{"formula": "hexagonal tungsten silicide", "sg": "P6_222", "case": "carbon on the silicon site (C_Si), 1-in-18 replacement", "xc": "PET-OMAD-S (machine-learned potential)", "substitution energy [eV]": 3.52}
{"formula": "LiCrBr4", "case": "neutral Cr vacancy in a sheet, 36-atom cell", "xc": "PBEsol+DMFT", "largest local d moment surviving at long times in the paramagnet [μ_B]": 3.206, "highest instantaneous on-site magnetic moment of the d electrons [μ_B]": 3.388}